Calculated properties

KTlInBr3 in Imm2 / DSH / theoretical band gap 3.80 eV